DFT results

r2SCAN+rVV10 gives a surface Ir atom (bonded to H and 9 Ir; level with the adsorbate-free surface's top heavy atom; one of 2 alike) beside reacted Si2H6 (split into H2Si2 (on Ir) and 4 × H (on Ir)) on bare Ir(111) (coverage 0.98 per nm²) (remark: other products may be lower) a d(Ir–H) of 1.95 Å, a minimum Ir–Ir bond length of 2.62 Å and a max. Ir-Ir bond distance of 2.76 Å.